DFT results

PbGeSi [P-3m1], +2.4% equibiaxial strain in (0001) | DFT-HSE06 | volume per atom: 26.2 Å³ per atom
CH4N2Se [Pmc21] | DFT-r2SCAN | electron band mass: 1.89 m_0
C5P4 [R3c] | r2SCAN+D3(BJ) | mass density: 1.584 g/cm3 | mean distance to the closest neighbouring atom: 1.508 Å | a-axis length: 9.929 Å | cell length c: 13.55 Å | P-site bond distance averaged over the first neighbor shell: 1.540 Å
Ba2Cu2AsSbF2 [P4mm], +1.2% equibiaxial strain in (001) | PET-MAD-S 1.6 (machine-learned potential) | E_strained − E_unstrained: 0.994 meV atom⁻¹ | half-trace of the in-plane stress tensor (compression negative): 0.554 GPa